Simulation summary

ωB97M-V//PBE0-D3(BJ) run on gaseous Fe(acnac)3, acnac: 4-methylamino-3-penten-2-onato (remark: a ground state's spin is unsure) finished: energy of the sextet relative to the doublet = 8.5 kJ/mol, energy of the quartet relative to the doublet = 45.4 kJ/mol
PBE0-D3(BJ) run on gaseous Fe(nacnac)3, nacnac: N,N'-dimethyl-2,4-pentanediiminato (remark: a ground state's spin is unsure) finished: energy of the sextet relative to the doublet = -11.5 kJ/mol, energy of the quartet relative to the doublet = 32.6 kJ/mol